First-principles data

crystal; symmetry; system; method; result
ScTaFe4; F-43m; neutral Ta vacancy, 24-atom cell; PBEsol+DMFT; "largest lasting moment of a d shell in the paramagnet 1.064 μB; largest instantaneous moment of a d shell 2.065 μB"
Zr5AgIn3; P63/mcm, #193; neutral Zr-site vacancy (VZr) (14-fold site), 36-atom supercell; DFT (r2SCAN); "mean outward shift of the defect site's first shell of neighbours -0.018 Å; largest shift of a host atom 0.086 Å"